We ran G0W0@ωB97X-D3(BJ)//ωB97X-D3(BJ) on gaseous ZnEt2(NCMe) (name: (acetonitrile)diethylzinc) (remark: not checked against measurements) and found that its binding energy of occupied level 20, counted from the highest, with levels of like energy grouped is 23.0 eV, its binding energy of occupied level 21, counted from the highest, with levels of like energy grouped is 25.6 eV and its binding energy of occupied level 22, counted from the highest, with levels of like energy grouped is 29.3 eV.

When gaseous SnCl4(OMe2) (name: tetrachloro(dimethyl ether)tin) is calculated with G0W0@ωB97X-D3(BJ)//ωB97X-D3(BJ) (remark: not checked against measurements), the binding energy of occupied level 20, counted from the highest, with levels of like energy grouped is 25.7 eV and the binding energy of occupied level 21, counted from the highest, with levels of like energy grouped is 33.2 eV.